DFT results

Crystal & Space group & Case & Theory & Remark & Result \\
\hline
WRu₃N₄ (tungsten ruthenium nitride) & Pmm2 & - & MACE-MPA-0 (machine-learned potential) & - & lowest Γ-point phonon frequency excluding acoustic modes (imaginary reported as negative) 15.53 1/cm \\
A15 Cr₃Si & - & -2.4% biaxial strain in the (001) plane & DFT-HSE06 & - & lowest Γ-point phonon frequency excluding acoustic modes (imaginary reported as negative) 227.7 1/cm \\
Cr₈Al₃B (chromium aluminum boride) & P422 & on the lattice of W8Al3B & DFT-PBEsol & - & lowest Γ-point phonon frequency excluding acoustic modes (imaginary reported as negative) 87.03 1/cm \\
N1 P1 Sc2 & P4/mmm & at 4.5 GPa & rVV10 & - & lowest Γ-point phonon frequency excluding acoustic modes (imaginary reported as negative) -159.0 1/cm \\
V₂MoCu intermetallic & P4/nmm & - & MACE-MPA-0 (machine-learned potential) & - & lowest Γ-point phonon frequency excluding acoustic modes (imaginary reported as negative) 58.01 1/cm \\
ordered Hf₀.₅Zr₀.₅CoAs & P4̄m2 & - & PBEsol+U & - & lowest Γ-point phonon frequency excluding acoustic modes (imaginary reported as negative) 120.0 1/cm \\
MgWO₄ (magnesium tungsten oxide) & C2/c & - & r²SCAN+rVV10 & - & lowest Γ-point phonon frequency excluding acoustic modes (imaginary reported as negative) 88.83 1/cm \\
CoSn-type NiIn & - & - & HSEsol & - & lowest Γ-point phonon frequency excluding acoustic modes (imaginary reported as negative) 76.21 1/cm \\
ordered Ga₀.₂₅Al₀.₇₅As & P4̄3m & -1.5% biaxial strain in the (001) plane & DFT-PBEsol & - & lowest Γ-point phonon frequency excluding acoustic modes (imaginary reported as negative) 76.13 1/cm; directionally averaged lattice thermal conductivity κL at 300 K 41.12 W m⁻¹ K⁻¹; basal-plane (⊥ c) lattice thermal conductivity at T = 300 K 40.28 W m⁻¹ K⁻¹; κL along the c axis at 300 K 42.79 W m⁻¹ K⁻¹; orientation-averaged phonon thermal conductivity at 300 K for isotopically pure material 41.52 W m⁻¹ K⁻¹ \\
W3MoRh2 & Fmm2 & - & PET-MAD-S 1.6 (machine-learned potential) & - & lowest Γ-point phonon frequency excluding acoustic modes (imaginary reported as negative) 93.75 1/cm \\
O1-NiO₂ & - & - & SevenNet-0+D3(BJ) (machine-learned potential) & - & lowest Γ-point phonon frequency excluding acoustic modes (imaginary reported as negative) 361.2 1/cm \\
Ti₃Sn intermetallic & Pm3̄m & -1.6% biaxial strain in the (001) plane & PET-OMat-S (machine-learned potential) & - & lowest Γ-point phonon frequency excluding acoustic modes (imaginary reported as negative) 138.4 1/cm \\
BiAsSe & C2/m & at 1 GPa & r²SCAN+D3(BJ) & doubtful & lowest Γ-point phonon frequency excluding acoustic modes (imaginary reported as negative) -25.70 1/cm \\
SnSb2Te4 & R-3m & +1.2% biaxial strain in the (0001) plane & BEEF-vdW & - & lowest Γ-point phonon frequency excluding acoustic modes (imaginary reported as negative) 16.20 1/cm \\
HfV3P2 & I4mm & - & DFT-HSE06 & - & lowest Γ-point phonon frequency excluding acoustic modes (imaginary reported as negative) 119.2 1/cm \\
MgZn₅Te₆ (magnesium zinc telluride) & P3m1 & - & DFT-r2SCAN & - & lowest Γ-point phonon frequency excluding acoustic modes (imaginary reported as negative) 23.94 1/cm; mean high-frequency relative permittivity 7.166; directionally averaged long-wavelength refractive index 2.677 \\
YFe₂Ga₂C (yttrium iron gallium carbide) & P4/mmm & -1.5% biaxial strain in the (001) plane & DFT-PBEsol & - & lowest Γ-point phonon frequency excluding acoustic modes (imaginary reported as negative) 129.3 1/cm \\
AgAcPb₂Se₄ (silver actinium lead selenide) & I4/mmm & on the lattice of NaAcPb2Se4 & DFT-r2SCAN & - & lowest Γ-point phonon frequency excluding acoustic modes (imaginary reported as negative) -43.70 1/cm \\
SrPbSn₂O₆ (strontium lead tin oxide) & R3 & -0.8% uniaxial strain along [0001] & DFT-PBEsol & - & lowest Γ-point phonon frequency excluding acoustic modes (imaginary reported as negative) 89.58 1/cm; mean high-frequency relative permittivity 4.804; directionally averaged long-wavelength refractive index 2.192; extraordinary minus ordinary refractive index -0.013 \\
SrLaIr & Cmcm & - & HSEsol & - & lowest Γ-point phonon frequency excluding acoustic modes (imaginary reported as negative) 27.72 1/cm \\
Sr2Sc & I4/mmm & - & rSCAN & - & lowest Γ-point phonon frequency excluding acoustic modes (imaginary reported as negative) 79.35 1/cm \\
Zn₂ScAl₃O₈ (zinc scandium aluminum oxide) & R3̄m & on the lattice of Zn2ScGa3O8 & MACE-MPA-0 (machine-learned potential) & - & lowest Γ-point phonon frequency excluding acoustic modes (imaginary reported as negative) 141.3 1/cm \\
TaP (tantalum phosphide) & I4₁md & - & SG4 & - & lowest Γ-point phonon frequency excluding acoustic modes (imaginary reported as negative) 145.3 1/cm \\
Cd3Zn2S3Se2 & R3m & - & Stillinger-Weber (force field) & - & lowest Γ-point phonon frequency excluding acoustic modes (imaginary reported as negative) 50.10 1/cm \\